DFT results

Q: What does r2SCAN+rVV10 give for K$_{2}$NaNpSe$_{4}$ (P2/m)?
A: The CBM effective mass is 3.80 mₑ.